Calculated properties

At the HSE06 level, a nearest-neighbor $\mathrm{Li_{Ga}}$–$\mathrm{Fe_{Ga}}$ pair in beta-gallium sesquioxide (charge -1, spin 2, on the Ga site with 4 O at a mean 1.84 Å and the Ga site with 6 O at a mean 2.00 Å, about C1 symmetry, nucleus: O with 3 Ga at 1.88 to 2.09 Å and 1 Fe at 2.01 Å, 2.01 Å from the atom with the most spin) shows a net p spin on the atom (in its PAW sphere) of 0.031 electrons.
At the r2SCAN+rVV10 on rev-vdW-DF2 geometries level, an ordered monolayer of the amine C10H6F17N (R-NH2 → RNH2*, R = 1H,1H,2H,2H-perfluorodecyl) on ZrO$_2$($\bar{1}$11) (monoclinic, clean surface) (3.38 × 10¹⁴ molecules/cm², 3 per cell) (remark: not checked against measurements) shows a reaction energy per molecule (from the uncoated surface and the gas, negative if favourable) of -2.01 eV.
At the r2SCAN+rVV10 on rescaled r2SCAN geometries level, the V_Ta–C complex in tantalum diboride (TaB$_2$) in P6/mmm (C coordinated to 3 B, host B displaced off-site, vacancy formation energy included, C referenced to diamond and removed Ta to elemental Ta) (remark: not checked against measurements; the real crystal is probably full of vacancies, unlike this ideal one) shows a solution energy (without zero-point energy) of 4.86 eV.
According to HSE06, a nearest-neighbor $\mathrm{V_{Ga}}$–$\mathrm{Si_{As}}$ pair in cubic gallium monoarsenide (charge -1, spin 1/2, about Cs symmetry, nucleus: Si with 3 Ga at 2.40 Å, part of the defect, 4.15 Å from the atom with the most spin) (remark: this charge is never the stable one) has a net spin on the atom (in its Voronoi cell) of -0.003 electrons and a net p spin on the atom (in its PAW sphere) of -0.001 electrons.
At the r2SCAN+rVV10 on rescaled rev-vdW-DF2 geometries level, Hf on one top-plane Si site of the Si-terminated C49-TiSi$_2$(021) surface (a < c < b axis convention) (remark: the same calculation in rev-vdW-DF2 missed its lab check on pure metals; the real surface would probably be partly covered by its own adatoms; metastable, as the impurity lies lower away from the site) shows a substitution energy (Hf taken from solid Hf, Si returned to solid Si) of 0.98 eV and a segregation energy (from the like site 5.4 Å deep, negative if this site is favored) of -0.30 eV.
According to r2SCAN+rVV10, the etch step (*Ge)(*GeF)(*Si)SiF + H(g) → (*GeF)(*Si)SiHF + *Ge• (H• breaking the Si-Ge back bond, from the Si side) on F/Si$_{0.5}$Ge$_{0.5}$(100)-(2×1) at a coverage of one F on each dimer atom (at a site with one Si that starts bonded to F at 1.59, Si at 2.35, Ge at 2.39 and Ge at 2.47 Å, whose 2.39 Å bond breaks, 1.22 nm² cell) (remark: its k-points omit Γ, so the gap may be too wide; one random arrangement of the alloy) has a theoretical gap of the thin slab with its surface states (before the step) of 1.41 eV and a theoretical gap of the thin slab with its surface states (with the products adsorbed) of 0.40 eV.
According to B2GP-PLYP-D3(BJ)//ωB97X-D3(BJ), the gas-phase dissociative electron attachment e⁻ + Y(NMe2)2(OH) → Y(NMe2)2⁻ + OH (remark: not checked against measurements) has a thermochemical threshold energy at 0 K of 4.67 eV.
At the RPBE + harmonic transition-state theory on rescaled rev-vdW-DF2 geometries and vibrations level, inward diffusion of F at the Si-terminated ZrSi2(021) surface (axes c < a < b, the most weakly bound atom of an adsorbed layer of 9.8 F atoms/nm² (6 per cell), with the others left on the surface, from its most stable site on the surface to that up to 2.58 Å deep) (remark: not checked against measurements; a whole plane shifted sideways, so it may depend on the slab's size; the saddle leads to a state with another adatom moved) shows a log10 of the rate constant in s⁻¹ (200 °C) of -29.9, a log10 of the rate constant in s⁻¹ (300 °C) of -22.5 and a log10 of the rate constant in s⁻¹ (400 °C) of -17.3.
According to HSE06 ΔSCF on r2SCAN+rVV10 geometries, a Ga atom (in a molecule with no bond to the surface; bonded to 2 C) of intact adsorbed GaMe3 on clean β-Si$_3$N$_4$(10$\bar{1}$0) surface (θ = 0.76 nm⁻²) (remark: not checked against measurements; partly dissociated, with a bond stretched by over 18%; at best metastable, as a reacted form is lower; less sure, as electrons probably drifted into a level that the hole pulls down; a charge-transfer final state, so the main line may lie higher) has a core-level Ga 2p3/2 binding-energy shift (relative to Ga bonded to 3 C in gaseous GaMe3) of 2.34 eV.
At the PBEsol ΔSCF on r2SCAN+rVV10 geometries level, a surface Hf atom (bonded to 6 O, and to Cl of the adsorbate; 1.8 Å below the adsorbate-free surface's top heavy atom) beside the adsorbed product of the step O-H* + VOCl3 → O-VOCl2* + HCl on OH-terminated m-HfO$_2$($\bar{1}$11) (terminal OH: 2.3 nm⁻², bridging OH: 2.3 nm⁻²) (θ = 0.76 nm⁻²) (remark: its lab check passed, but had no case like this; the product may have lower forms; less sure for a transition metal in a compound) shows a core-level Hf 4f7/2 binding-energy shift (relative to the substrate's own line) of 0.07 eV.
At the transition-state theory on r2SCAN+rVV10 with PBEsol's prefactor level, a single Pb adatom on Pd(111) (remark: this method missed its lab check on barriers; the slab's magnetism may be an artefact) shows a rate per path of hopping in the easiest direction (25 °C) of 1.5e+10 s⁻¹ and a rate per path of hopping in the easiest direction (100 °C) of 3.6e+10 s⁻¹.
According to HSE06 ΔSCF, an N atom (bonded to 4 Ga at 1.94 to 1.98 Å; 5.1 Å from the defect's centre; 1.6 Å into the GaN from the interface at the Ga face (0001) of GaN) at an N vacancy (charge +1; 3.5 Å into the Al0.25Ga0.75N from the interface at the Ga face (0001) of GaN) in a stack of Al$_{0.25}$Ga$_{0.75}$N grown pseudomorphically on GaN(0001) (remark: atoms' shifts narrowly missed their lab check; one small model of the interface; the alloy is an ordered stand-in) has a core-level N 1s binding-energy shift (relative to the mean line inside the GaN without the defect) of 0.38 eV.